In2MgSr (space group Fm-3m, cubic)
functional: MACE-MPA-0 (machine-learned potential)
longitudinal sound velocity vl (polycrystalline): 2.972 km/s
polycrystalline shear wave velocity: 1.430 km/s
Debye temperature ΘD from the average sound velocity: 157.7 K

Ga4AsP3 (space group Cm)
functional: PET-OMAD-S (machine-learned potential)
longitudinal sound velocity vl (polycrystalline): 5.405 km/s
polycrystalline shear wave velocity: 3.066 km/s
Debye temperature ΘD from the average sound velocity: 369.5 K

Ag3C3N3TeS2 (space group Cm, monoclinic)
functional: DFT-PBEsol
remark: doubtful: it relaxed to a cell whose proportions differ from the given one's by over 8%
longitudinal sound velocity vl (polycrystalline): 3.348 km/s
polycrystalline shear wave velocity: 1.440 km/s
Debye temperature ΘD from the average sound velocity: 168.8 K

NiMo3 (space group Pm-3n, cubic)
functional: PET-OMat-S (machine-learned potential)
longitudinal sound velocity vl (polycrystalline): 5.954 km/s
polycrystalline shear wave velocity: 2.928 km/s
Debye temperature ΘD from the average sound velocity: 401.3 K